Calculated properties

Crystal & Symmetry & Case & Method & Remark & Result & expt. \\
\hline
atomic nitrogen on chlorine-terminated germanium (111) with one chlorine per top-layer germanium atom & - & coverage 0.80 per nm² & r²SCAN+rVV10 & a bond of the surface opens & shortest bond from adsorbate N to surface Ge 1.88 Å & - \\
InGaZnO$_4$ & P2/m & complex formed by the Zn vacancy and a substitutional W impurity at the In site, Ga and Zn ordered in rows, charge 0, spin 1/2, on the In site with 6 O at a mean 2.19 Å, about C1 symmetry, nucleus: O with 1 Ga at 1.92 Å, 2 In at 2.16 to 2.19 Å and 1 W at 2.60 Å, 2.6 Å from the atom with the most spin & HSE06 & sensitive to the k-mesh; rough, as it's sensitive to the k-mesh & principal ¹⁷O hyperfine value (smallest in size) -15.4 MHz; principal ¹⁷O hyperfine value (middle in size) -15.8 MHz; principal ¹⁷O hyperfine value (largest in size) -19.9 MHz; core-polarization part of the isotropic ¹⁷O hyperfine coupling 0.43 MHz & - \\
wurtzite AlN & P6$_3$mc & complex formed by the N vacancy and a substitutional Y impurity at the Al site, charge +1 & r2SCAN & leaves out electrons in basins with no nucleus & Bader charge of Al (mean over 2 atoms 2.4 Å from the defect's centre) 1.85 e; Bader charge of Al (one atom 2.5 Å from the defect's centre) 2.07 e; Bader charge of N (mean over 3 atoms 2.6 Å from the defect's centre) -2.26 e; Bader charge of N (one atom 2.8 Å from the defect's centre) -2.39 e; Bader charge of N (mean over 4 atoms 3.2 Å from the defect's centre) -2.39 e; Bader charge of Al (mean over 2 atoms 3.3 Å from the defect's centre) 2.40 e & - \\
decomposition of surface-bound CH$_3$CCHCCH to surface-bound CH$_3$CCHC and CH on aluminum-terminated Ni$_2$Al$_3$(10$\bar{1}$1) & - & - & RPBE//rev-vdW-DF2 & not checked against measurements & reaction energy (each species adsorbed separately) -1.00 eV & - \\
a-SiO$_2$ with OH:Si = 1:6 (Si$_{36}$O$_{75}$H$_6$ cell) & - & reaction Si-OH + HBr → Si-Br + H2O of one molecule with one Si-OH bond, at one 1.62 Å bond picked for a low transition state, with the attacked Si bonded to 4 O, and the leaving O to 1 H and 1 Si at an angle of 124° to the bond & transition-state theory on r²SCAN+rVV10 & not checked against measurements; the glass is a bond-switching model; may be several orders of magnitude too high; no tunnelling or back reaction & log10 of the rate constant in s⁻¹ (once the molecule is beside the bond, 25 °C) -2.2; log10 of the rate per bond in s⁻¹ (in equilibrium with the gas at 1 bar, 25 °C) -8.6 & - \\
T-phase (P42/nmc) Hf$_{0.5}$Zr$_{0.5}$O$_2$ (101) film with 3 layers of metal ions and vacuum on both sides & - & indexed on a 3.6 × 3.6 × 5.2 Å cell, Hf and Zr in alternate planes, in-plane lattice relaxed, with areas as cut, bare & r²SCAN+rVV10 & not checked against measurements; the k-mesh can miss a band edge & ionisation energy (face with the higher vacuum level) 7.45 eV; ionisation energy (face with the lower vacuum level) 7.42 eV; electron affinity (face with the higher vacuum level) 2.96 eV; electron affinity (face with the lower vacuum level) 2.93 eV & - \\
TiN(001)/a-Al$_2$O$_3$/TiN(001) (+5.2 O/nm²) & - & Al atom (bonded to 4 O at 1.70 to 1.79 Å; bonded to the added O; 2.8 Å into the amorphous Al2O3 from the electrode's outer plane) at interstitial O (1.7 Å into the amorphous Al2O3 from the electrode's outer plane) in a stack & PBEsol ΔSCF on r²SCAN geometries & atoms' shifts narrowly missed their lab check; one small model of the interface; the stack has a lower, rebuilt form; includes a wider rearrangement of the stack; atoms move off their sites; the frozen core made Al's shifts 12% off in test molecules & core-level Al 2p binding-energy shift (relative to the same atom without the defect) -0.85 eV; initial-state part of the Al 2p shift (relative to the same atom without the defect) -0.76 eV; final-state (screening) part of the Al 2p shift (relative to the same atom without the defect) -0.09 eV & - \\
4H-SiC & - & complex formed by a substitutional Ti impurity at the Si site and a substitutional P impurity at the C site, 4H polytype, charge 0, spin 1/2, on the quasi-cubic site of C and the quasi-cubic site of Si, about Cs symmetry, nucleus: C with 3 Si at 1.83 to 1.86 Å and 1 Ti at 1.97 Å, 1.97 Å from the atom with the most spin & PBEsol on HSE06 geometries & not fully relaxed & isotropic ¹³C hyperfine coupling a -6.86 MHz; axial ¹³C hyperfine coupling b (A∥ = a + 2b) 0.59 MHz; net spin on the atom (in its Voronoi cell) -0.002 electrons & - \\
unmodified tantalum (110) & - & ordered monolayer of the amine C10H6F17N (R-NH2 → RNH2*, R = 1H,1H,2H,2H-perfluorodecyl), 3.72 molecules per nm², 2 per cell & rev-vdW-DF2 & this kind of calculation missed its lab check & monolayer thickness (from the uncoated surface's top atom to the molecules', not counting H) 14.9 Å & - \\
Mo$_3$Al & Pm$\bar{3}$n & substitutional Pt impurity at the Mo site & r2SCAN & not checked against measurements & solution energy (against bulk Pt and bulk Mo) 0.31 eV & - \\
α-Al$_2$O$_3$ & R$\bar{3}$c & complex formed by a substitutional Mg impurity at the Al site and a substitutional Mg impurity at the Al site, charge 0, spin 1, about Ci symmetry, nucleus: O with 3 Al at 1.85 to 1.93 Å and 1 Mg at 2.04 Å, 2.55 Å from the atom with the most spin, mean of 2 alike & DD-PBE0 on HSE06 geometries & - & isotropic ¹⁷O hyperfine coupling a -3.45 MHz; axial ¹⁷O hyperfine coupling b (A∥ = a + 2b) -3.71 MHz; quadrupole coupling eQVzz/h of ¹⁷O 3.33 MHz; net spin on the atom (in its Voronoi cell) 0.039 electrons & - \\
amorphous indium gallium zinc oxide with an atomic ratio of In:Ga:Zn = 1:4:1 & - & Ga atom (neighbours O at 1.86, 1.87, 1.95 and 2.17 Å; H at 1.75 Å; nearest metal Ga at 2.93 Å; 1.75 Å from the defect) at an O vacancy holding one H (charge +1; as H on metal; the missing O was bonded to 1 In, 1 Ga and 1 Zn; nearest metals Ga at 1.9 Å, In at 2.2 Å, Zn at 2.2 Å, Ga at 3.4 Å and Ga at 3.6 Å) & r²SCAN ΔSCF & not checked against measurements; a learned potential made the glass; without the cell's charged background, about 0.2 eV higher per unit of positive charge & core-level Ga 2p binding-energy shift (relative to its element's mean in the defect-free film) 0.43 eV & - \\
an intermediate of the gas-phase ligand exchange Cu(dmap)2 + AlH(CH3)2 → CuH(dmap) + Al(dmap)(CH3)2 & - & doublet, with both the old and the new bonds; dmap: 1-dimethylamino-2-propoxide & ωB97X-D3(BJ) & - & Cu-O distance (bond that the reaction breaks) 2.03 Å; Cu-O Mayer bond order (bond that the reaction breaks) 0.69; Al-H distance (bond that the reaction breaks) 1.71 Å; Al-H Mayer bond order (bond that the reaction breaks) 0.56; Cu-H distance (bond that the reaction forms) 1.75 Å; Cu-H Mayer bond order (bond that the reaction forms) 0.42 & - \\
interstitial H near the interface of amorphous Al2O3 on SnO(001) & - & 4.9 Å into the amorphous Al2O3 from interface 2, bonded to 1 O at charge +1, bonded to 2 Al at charge -1 & HISS & one site in one model; shallow levels aren't counted & stable charge across the gap of SnO 1 e & - \\
Si & Fd-3m & interstitial W at the 90° Shockley partial, Burgers vector 1/6⟨112⟩, line along ⟨110⟩, glide plane (111), core structure: glide set, with the single-period reconstruction, one defect per 15.4 Å of line & r2SCAN & - & distance from W to its nearest atom (in the bulk, charge 0) 2.44 Å; Löwdin charge of W (in the bulk, charge 0) 0.04 e; relaxation volume (in the bulk, charge 0) 2.5 Å³ & - \\
monoclinic ZrO2 & P21/c & F on O's site next to Nb on Zr's site, charge 0, spin 1, on the O site with 3 Zr at a mean 2.09 Å, about C1 symmetry, nucleus: Nb with 6 O at 2.09 to 2.28 Å and 1 F at 2.22 Å, part of the defect and with the most spin & DD-PBE0 on HSE06 geometries & transition-metal guests' couplings missed their lab check; much of the isotropic part may be the PAW potential's error; the PAW potential put a test molecule's isotropic part far off; the orbital term is left out, and may be large & isotropic ⁹³Nb hyperfine coupling a -257 MHz & - \\
gaseous GeH3(OH) & - & name: hydroxygermane & G0W0@ωB97X-D3(BJ)//ωB97X-D3(BJ) & - & binding energy of occupied level 1 (counted from the highest, with levels of like energy grouped) 11.4 eV; binding energy of occupied level 2 (counted from the highest, with levels of like energy grouped) 12.2 eV; binding energy of occupied level 3 (counted from the highest, with levels of like energy grouped) 13.3 eV; binding energy of occupied level 4 (counted from the highest, with levels of like energy grouped) 13.4 eV; binding energy of occupied level 5 (counted from the highest, with levels of like energy grouped) 16.2 eV; binding energy of occupied level 6 (counted from the highest, with levels of like energy grouped) 19.3 eV & - \\
Pt (335) surface & Fm$\bar{3}$m & unreconstructed, vicinal to (111) & r²SCAN+rVV10 on rescaled PBEsol geometries & not checked against measurements; run without spin, though a magnetic state lies lower & surface energy 2.19 J/m2 & Pt (Fm-3m): mean surface energy 2.28 J/m² (polycrystal) \\
diamond(100)-(2×1), with one H on each dimer atom & - & etch step H2O2(g) → H2O (near the surface, with no covalent bond to it) + O (on a further C and a further H), with the surface's C-H parted (the first reaction of H2O2 near the C-C dimer bond of (*C)2(*CH)CH), 1.01 nm² cell & r²SCAN+rVV10 & - & Bader charge of the reacting C atom at the transition state 0.01 e & - \\
AuAl$_2$ & Fm$\bar{3}$m & freestanding nanowire (growth direction [110], diameter 1.16 nm), 25 atoms per repeat, as Al16Au9 & RPBE on rescaled r²SCAN geometries & not checked against measurements & excess energy over the bulk crystal (0 K, surplus atoms referred to Au metal) 0.369 eV/atom; excess energy per nominal surface area (0 K, surplus atoms referred to Au metal) 0.92 J/m² & - \\
single platinum adatom supported on monolayer PtS$_2$ in the 1T phase & - & - & PBEsol & the same calculation in r2SCAN+rVV10 missed its lab check on barriers & hopping diffusion barrier in the easiest direction 0.100 eV & - \\
Si dangling bond back-bonded to two Si and one O near the Al$_2$O$_3$/Si(001) interface & - & 0.6 Å into the Si from interface 1, the upper (001) face of Si against Al2O3, total charge 0, reaction: Si-H + NH3 → Si-NH2 + H2 & r2SCAN & one path at one site in one model; the bonds that change differ from those named; not checked against measurements & forward barrier 1.02 eV & - \\
ZrO$_2$ in the tetragonal P42/nmc structure with S substituted on 1.56% of the anion sites & - & stress-free, Zr32O63S cell & r²SCAN+rVV10 & - & effective coordination number of Zr 6.4; mean bond length of Zr 2.147 Å; effective coordination number of O 3.2; mean bond length of O 2.146 Å; effective coordination number of S 3.8; mean bond length of S 2.484 Å & - \\
amorphous oxide of In and Ga in the atomic ratio 1:1 & - & O atom (bonded to 2 In and 1 Ga at 1.79 to 2.14 Å), defect-free, quenched sample 5 & r²SCAN with semicore states & such values missed their lab check; a learned potential made the glass & quadrupole coupling C_Q of ¹⁷O 5.12 MHz & - \\
T-phase (P42/nmc) HfO$_2$ (001) film with 6 layers of metal ions and vacuum on both sides & - & indexed on a 3.6 × 3.6 × 5.2 Å cell, at +3% biaxial strain, bare & r²SCAN+rVV10 & not checked against measurements; it may have no barrier to the lower form; only metastable; the k-mesh can miss a band edge & electron affinity (from the bulk band edge, mean of both faces) 3.11 eV & - \\
amorphous gallium zinc oxide (1:2 Ga:Zn) with one O replaced by F & - & mean over sites & HSE06 + transition-state theory with r²SCAN prefactors & a learned potential made the glass; not checked against measurements; a lower hop is often missed; one hop doesn't show how mobile it is & log10 of the lowest-barrier hop's rate per second (charge +1, F moves to another place, at 100 °C) -10.1; log10 of the lowest-barrier hop's rate per second (charge +1, F moves to another place, at 250 °C) -3.4; log10 of the lowest-barrier hop's rate per second (charge +1, F moves to another place, at 400 °C) 0.3 & - \\
Rh & Fm$\bar{3}$m & (111) cleavage with H occupying interstitial sites on the fracture plane, 31.98 H per nm² or 2 per primitive cell of the plane, neutral cell, cut between atomic planes 2.19 Å apart & r2SCAN & the guests' form in the crystal is probably only metastable & rigid separation energy (rigidly separated, far apart) 2.690 J/m² & - \\
beta-Ga2O3 & C2/m & interstitial C & DD-RSH-CAM & - & distance from the C atom to its nearest neighbour, O (charge -1) 1.31 Å; distance from the C atom to its nearest neighbour, O (charge -2) 1.40 Å & - \\
low quartz (SiO$_2$) & - & complex formed by a substitutional N impurity at the O site and a substitutional Ga impurity at the Si site, in its lowest form at each charge & HSE06 & its two charges lie on unlike sites or axes; not checked against measurements & transition level above valence band (+1/0) 1.75 eV & - \\
additional O atom in a-TaB$_2$ & - & mean over cells, without zero-point energy & RPBE on rescaled r²SCAN geometries & not checked against measurements; a most stable site has a host atom moved to another place, and a lower one may have been missed; a learned potential made the glass & solution energy at the most stable site (per atom, from triplet O2 gas) -1.88 eV & - \\
CH$_3$OH* + O* → CH$_3$O* + OH* on Ru(10$\bar{1}$5) (8.9 O/nm² precoverage) & - & 1.35 nm² cell & RPBE//rev-vdW-DF2 & the layer rearranges into a higher form than its reference, and a lower one may exist; the search may have missed a lower arrangement of the layer; the top lies below the separated reactants or products & reverse activation barrier from the separately adsorbed products 0.25 eV; energy of the transition state less that on the clean surface, both relative to the gas 0.73 eV & - \\
OH⁻-induced splitting of Sc(OH)$_2$(H$_2$O)-OSc(OH)$_2$(H$_2$O) (Sc$_2$O$_3$ model cluster) at its Sc–O bond under aqueous conditions & - & 3 further explicit waters, etchant at 1 mol/L, hydrolysis & LC-ωPBE-D3(BJ)/SMD//B3LYP-D4 & this method missed its lab check; includes the metal's uptake of water; the metal may hold too few waters; forms with a further bridge, which can be much lower, were left out & Gibbs energy of the product complex relative to the separated reactants (25 °C) -51.9 kJ/mol & - \\